First-principles data

DFT-HSE06 gives substitutional carbon on the silicon site in orthorhombic SnGe₅Si₂ (Amm2) (substitution level 1/8) a substitution energy of 2.45 eV.
DFT-PBEsol predicts that substitutional aluminum on the cadmium site in orthorhombic CdFr₂Se₂ (Ibam) (substitution level 1/6) has a substitution energy of 0.21 eV.
r²SCAN+SOC predicts that substitutional gallium on the silicon site in tetragonal Cu₂MgSiS₄ (I-42m) (substitution level 1/4) (remark: doubtful: it includes the strain energy of another functional's geometry) has a substitution energy of 0.27 eV.
DFT-HSE06 gives substitutional sulfur on the tellurium site (3-fold site) in rhombohedral GeBi₂Te₄ (R-3m) (substitution level 1/16) (remark: doubtful: it includes the strain energy of another functional's geometry) a substitution energy of 0.09 eV.
r²SCAN+rVV10 gives substitutional palladium on the platinum site in rhombohedral PtMn₃Nb₂ (R-3m) (substitution level 1/4) a substitution energy of 0.95 eV.
DFT-PBEsol predicts that substitutional iron on the cobalt site in cubic Co₃V (Pm-3m) (substitution level 1/24) has a substitution energy of 0.17 eV.
DFT (LDA) predicts that substitutional lead on the silicon site in tetragonal CuYSi (P4/nmm) (substitution level 1/8) (remark: doubtful: it includes the strain energy of another functional's geometry) has a substitution energy of 0.83 eV.
optB86b-vdW predicts that substitutional tin on the arsenic site (site 4 of 4) in monoclinic GaIn₇As₈ (P2) (substitution level 1/16) (remark: doubtful: it includes the strain energy of another functional's geometry) has a substitution energy of 1.13 eV.